DFT results

Task: estimate the DFT (LDA) result for the (11-20) surface plane of layered hexagonal AlN (5.0 Å film) (remark: doubtful: it includes the strain energy of another functional's geometry).
Answer: surface energy σ 2.38 J m-2

Q: What does PBE+D3(BJ) give for an atomically thin sheet of SnTi3S8 in P-3m1 (1 layer)?
A: The ΔEf is -1.05 eV/atom.

Q: What does PBEsol+D3 give for AlB3N2P2 in Cm?
A: The effective mass of electrons is 0.73 m0.

Q: What does DFT-PBE give for the neutral point defect v_Nb in NbV2N3 in P-6m2 (24-atom cell, from the pure elements)?
A: The E_form is 3.31 eV.

Task: estimate the DFT (LDA) result for CuAuTe in Cmcm.
Answer: DOS within ~0.2 eV of EF 0.205 states/eV per atom

Q: What does HSE06@PBE give for the (100) surface plane of rutile GeO2 (6.6 Å film)?
A: The ionization energy is 9.82 eV.

Task: estimate the DFT (LDA) result for Sc2Ge2S5 in P-3m1.
Answer: effective mass of electrons 0.35 m0

Q: What does optB88-vdW give for the (110) surface plane of Sn4Ni3 in C2/m (3.9 Å film)?
A: The vacuum work function is 4.34 eV.

Task: estimate the DFT-PBE result for the point defect Sn_In (site 3 of 3) in In3Ag7 in P3m1 (11.1% Sn) (remark: doubtful).
Answer: DOS within ~0.4 eV of EF 0.347 states/eV per atom

Task: estimate the DFT-PBEsol result for Hf substituting for Sb (site 2 of 4) in Sb4S3Te3 in P1 (1 in 12).
Answer: substitution energy -2.53 eV

Q: What does DFT-PBEsol give for the neutral point defect V_Rb in AgPdRb2F6 in I4/mmm (30-atom cell, from the pure elements)?
A: The E_form is 3.75 eV.

Task: estimate the rVV10 result for an atomically thin sheet of MoSeTe in Pnma (2 layers).
Answer: ionization energy 5.05 eV

Q: What does HSE06@PBE give for YSeH in P-6m2?
A: The theoretical energy band gap is 2.30 eV.

Task: estimate the DFT-PBE result for ordered TiGe0.25Si1.75 in C2.
Answer: DOS within ~0.4 eV of EF 0.355 states/eV per atom

Q: What does DFT (LDA) give for InGa3AlBP6 in P1 (remark: doubtful: it includes the strain energy of another functional's geometry)?
A: The ΔEf is -0.33 eV/atom.

Task: estimate the PET-OMat-S+D3(BJ) (machine-learned potential) result for the point defect Sb_Se in SnSSe in P3m1 (under -1.2% of biaxial strain in the (0001) plane, 1 in 9).
Answer: substitution energy 1.67 eV